Formula & Space group & Case & Functional & Remark & Result \\
\hline
hydroxylated monoclinic ZrO2(001) with a bridging OH coverage of 7.5 per nm², in which 3.7 OH per nm² have been replaced by Cl & - & reaction OH(surface) + HCl(g) → Cl(surface) + H2O(g), 1.07 nm² supercell & rev-vdW-DF2//r2SCAN+rVV10 & not checked against measurements & average reaction energy from zero to this coverage -0.01 eV; ΔE_r averaged over the coverage interval starting at 1.9 nm⁻² and ending at this coverage -0.02 eV \\
HfO2 & #29 & C-N pair (CO–NO), charge +3, at a 3-fold site of O, C1 symmetry, local vibrational mode: the highest of 2, shared by the defect's C and N & DFT (r2SCAN) & its lab check passed, but had no case like this; the structure may be metastable in r2SCAN & harmonic wavenumber 1563 cm-1; harmonic wavenumber after ¹⁴N → ¹⁵N isotopic substitution at the defect N atom 1540 cm-1; harmonic LVM frequency (defect carbon as ¹³C instead of ¹²C) 1529 cm-1 \\